Calculated properties

Crystal & Space group & Case & Functional & Remark & Result \\
\hline
monoclinic ordered AlP$_{0.4}$As$_{0.6}$ & #8 & V$_{Al}^{0}$ defect (site 2 of 5), 30 atoms/cell & DFT (PBEsol) & doubtful: the moment doesn't fit the electron count, so bands are partly filled on this k-mesh & net spin moment of the cell 0.552 μB; largest spin moment on one atom 0.129 μB \\
Lu2NbVO8 & I-4 & neutral Li interstitial, 24-atom cell & DFT (PBEsol) & - & net spin moment of the cell 1 μB; largest spin moment on one atom 0.371 μB \\
trigonal Cd$_{3}$Hg$_{3}$S$_{2}$Se$_{4}$ & #156 & P$_{Se}$ defect (site 2 of 4), 1/12 substitution & DFT (PBEsol) & doubtful: the moment doesn't fit the electron count, so bands are partly filled on this k-mesh & net spin moment of the cell 0.556 μB; largest spin moment on one atom 0.061 μB \\
orthorhombic iron diselenide & - & I$_{Se}$ defect, 1/16 substitution & DFT (PBE) & doubtful & net spin moment of the cell 0.988 μB; largest spin moment on one atom 0.187 μB \\
SnSi5C6 & R3 & neutral Si vacancy (site 3 of 3), 24-atom cell & DFT (PBE) & doubtful: the moment doesn't fit the electron count, so bands are partly filled on this k-mesh & net spin moment of the cell 0.875 μB; largest spin moment on one atom 0.186 μB \\
AlN (aluminum nitride) & - & V$_{N}^{0}$ defect in a sheet, 32 atoms/cell & DFT (r2SCAN) & - & net spin moment of the cell 1 μB; largest spin moment on one atom 0.011 μB \\
Se & P3121 & Cl substituting for Se, 3.7% Cl & PBE+D3(BJ) & doubtful & net spin moment of the cell 0.174 μB; largest spin moment on one atom 0.022 μB \\
trigonal ordered In$_{0.5}$Ga$_{0.5}$Se & #164 & H$_{i}^{0}$ defect, 32 atoms/cell & rev-vdW-DF2 & doubtful & net spin moment of the cell 0.313 μB; largest spin moment on one atom 0.046 μB \\
rutile SnO2 & P42/mnm & N substituting for O, 1 in 16 & AM05 & - & net spin moment of the cell 1 μB; largest spin moment on one atom 0.581 μB \\
WZ aluminum arsenide & - & Sn$_{Al}$ defect, 1/24 substitution & DFT (r2SCAN) & doubtful & net spin moment of the cell 0.500 μB; largest spin moment on one atom 0.062 μB \\
β-silicon nitride & #176 & C$_{N}$ defect (site 1 of 2), C doping level: 12.5% & DFT (PBEsol) & doubtful & net spin moment of the cell 0.111 μB; largest spin moment on one atom 0.043 μB \\
trigonal In$_{3}$GaTe$_{2}$Se$_{2}$ & #156 & V$_{Ga}^{0}$ defect, 32 atoms/cell & r²SCAN+D3(BJ) & doubtful & net spin moment of the cell 1 μB \\
monoclinic ordered In$_{0.5}$Al$_{0.5}$Sb & #8 & Hf$_{In}$ defect (site 1 of 2), Hf doping level: 25% & DFT (r2SCAN) & doubtful: the moment doesn't fit the electron count, so bands are partly filled on this k-mesh & net spin moment of the cell 0.875 μB; largest spin moment on one atom 0.425 μB \\
rhombohedral Ru$_{4}$Pb$_{3}$Si & #146 & V$_{Si}^{0}$ defect, 32 atoms/cell & DFT (LDA) & - & net spin moment of the cell 0.016 μB; largest spin moment on one atom 0.002 μB \\
tetragonal ordered W$_{0.5}$Mo$_{0.5}$O$_{3}$ & #99 & V$_{O}^{0}$ defect (next to 1 W), 32 atoms/cell & DFT (r2SCAN) & doubtful & net spin moment of the cell 0.444 μB; largest spin moment on one atom 0.069 μB \\
Li4SrSe2I2 & P4/mmm & S substituting for I (4-fold site), 1 in 8 & DFT (PBEsol) & - & net spin moment of the cell 0.926 μB; largest spin moment on one atom 0.212 μB \\